Calculated properties

When ordered Sr0.75Ca1.25As (space group C2) ([010], [001] shear strain component = +2.25%) is calculated with MACE-MPA-0+D3(BJ) (machine-learned potential), the energy relative to the unstrained cell is 1.166 meV/atom and the shear stress is 0.582 GPa.
We ran r2SCAN on PtPd2Cd (space group P4/mmm) and found that its density is 13.49 g/cm³, its mean distance to the nearest neighbour is 2.806 Å, its lattice constant a is 4.074 Å, its lattice constant c is 3.858 Å and its mean distance from the Cd site to its 12 nearest neighbours is 2.831 Å.